First-principles data

hexagonal Ta4C2PS [P-6m2, no. 187]; SOGGA11; calculated band gap: 0.00 eV
orthorhombic Cu2Ni intermetallic [Cmcm, no. 63], lattice parameters set to Cu2Al values; HSE; calculated band gap: 0.00 eV
hexagonal zirconium titanium aluminum silicide (Zr3Ti3Al2Si) [P-62m, no. 189]; HISS; calculated band gap: 0.00 eV
cubic MgZrIrIn intermetallic [F-43m, no. 216], uniaxial strain ε = +3% along [110]; LDA; calculated band gap: 0.61 eV